Simulation summary

formula  system  method  remark  As 3d BE shift (reference: mean line position inside defect-free GaAs) [eV]
Al2O3/As-terminated GaAs(001)  As atom (bonded to 1 As at 2.51 Å and 2 Ga at 2.52 to 2.56 Å; 0.0 Å from the defect's centre; 0.8 Å into the GaAs from the interface) at an As dangling bond (backed by two Ga) (charge +1; 0.8 Å into the GaAs from the interface) in a stack  HSE06 ΔSCF  atoms' shifts narrowly missed their lab check; one small model of the interface  0.57